Simulation summary

Formula, Space group, Theory, Bulk modulus B0 [GPa]
orthorhombic V5Pt, #65, PBEsol, 224